Simulation summary

Formula, Space group, Case, Method, Result
GaAlAsSb, Pmm2, -, r²SCAN, first-shell Sb bond distance (max.) 2.635 Å
RbCdSbBr3Cl3, P1, +1.6% uniaxial strain along [100], r²SCAN, first-shell Sb bond distance (max.) 2.827 Å; mean strain normal to the load axis -0.679 %